Computed values

r²SCAN and HSE06 predicts that CuAlF$_{6}$ in R$\bar{3}$, rhombohedral has a high-frequency dielectric constant of 2.74, an ε$_{ion}$ of 3.36, an index of refraction of 1.66, a refractive index anisotropy (Δn) of 0.029, a normal-incidence reflectance below the band gap of 0.061 and an electronic part of the polarisability (α$_{el}$) of 7.45 Å³ per formula unit. HSE06 hybrid DFT predicts that CsDySiS4 in P212121 has a high-frequency dielectric constant of 4.22, an index of refraction of 2.05, a refractive index anisotropy (Δn) of 0.192, a normal-incidence reflectance below the band gap of 0.119 and an electronic part of the polarisability (α$_{el}$) of 22.7 Å³ per formula unit.